Calculated properties

Crystal	Symmetry	System	Method	Result
MgZn2Be3S6	Pc	-	r2SCAN, averaged at 300 K, over all directions	mean hole mass 1.16 mₑ
WCoBe	Imma	-	r²SCAN	formation energy -0.1 eV per atom
Bi4Se2S	R-3m, No. 166	-	r2SCAN+rVV10	net magnetic moment 0.0 μB per atom
Cs2CaI4	I4/mmm, No. 139	-	r2SCAN+rVV10	volume 50 Å³ per atom
Ga8Al7Ge2SiAs14	Cm, No. 8	-	r²SCAN	density 4.48 g/cm³; energy above competing phases 38 meV/atom; cohesive energy 3.57 eV/atom; states at Fermi level 0.16 per eV per atom
LaAl2As3	Cmc21, No. 36	(110) facet	r²SCAN	surface energy 0.7 J/m²
Y3Zr2Sn2Sb	Cmcm, No. 63	(011) facet	r²SCAN	surface energy 1.3 J/m²
Li2CuSiS4	Pmn21	-	r²SCAN	formation energy -0.9 eV per atom